Cr3Ni3Pd [P63/mmc] was studied in r2SCAN, where its volumetric mass density equals 8.30 g/cm^3, its E<sub>compound</sub> − E<sub>competing</sub> phases equals 98 meV atom⁻¹, its cohesive energy equals 4.02 eV/atom and its DOS at E<sub>F</sub> equals 1.18 per eV per atom.
Within r2SCAN, BeMn<sub>6</sub>Nb<sub>6</sub>Si<sub>5</sub> [P-62m, no. 189] is found to have a V/N of 14.3 Å^3/atom.
Within r2SCAN+U, CrAlLi<sub>3</sub>O<sub>5</sub> [Pna2<sub>1</sub>, no. 33] is found to have a V/N of 10.3 Å^3/atom.
TiTaO4 [I41/a] was studied in r2SCAN+U, where its volumetric mass density equals 7.08 g/cm^3 and its E<sub>compound</sub> − E<sub>competing</sub> phases equals -42 meV atom⁻¹.
MnZrB<sub>4</sub> [Pbam, no. 55] was studied in r2SCAN, where its enthalpy of formation equals -0.70 eV/atom.
Zr<sub>2</sub>BaO<sub>5</sub> [Cmmm, no. 65] was studied in r2SCAN, where its calculated energy gap equals 3.31 eV.
Within DD-r2SCANH with spin-orbit coupling, Cs4Cu3AuTe14Se2 [P1] is found to have a calculated energy gap of 1.10 eV.
Within r2SCAN, Fe<sub>15</sub>CaAs<sub>32</sub> [C2/m, no. 12] is found to have a V/N of 16.3 Å^3/atom.